DFT results

When the neutral In vacancy in Ti6In2N (No. 164) (supercell size: 27 atoms) is calculated with r²SCAN, the density of states within about 0.4 eV of the Fermi level is 1.154 states/eV per atom. We ran HISS on Y6Te3Se2 (No. 12) and found that its density of states within about 0.4 eV of the Fermi level is 0.453 states/eV per atom. We ran r2SCAN+SOC on a neutral Zn vacancy in LaAuZnAs2 (P3m1) (45-atom cell) and found that its density of states within about 0.4 eV of the Fermi level is 0.173 states/eV per atom. We ran rev-vdW-DF2 on Ga substituting for Si in NbSiSe (No. 129) (sublattice concentration 1/8) and found that its density of states within about 0.4 eV of the Fermi level is 0.426 states/eV per atom.